r²SCAN gives a freestanding 0.6-nm-diameter nanowire oriented along the [100] direction of CoSi₂ (cobalt disilicide) in Fm-3m (12 atoms per repeat, as Co4Si8, 300 K, current along the wire) (remark: not checked against measurements; partly reconstructed from the ideal cut; magnetic here, unlike the bulk, perhaps spuriously; another spin state competes; another spin state is nearly tied, and may conduct very differently) a G_ball (ΔE_F = -0.2 eV) of 1.10 G₀, a G_ball (ΔE_F = -0.1 eV) of 0.441 G₀ and a G_ball (ΔE_F = +0.1 eV) of 0.327 G₀.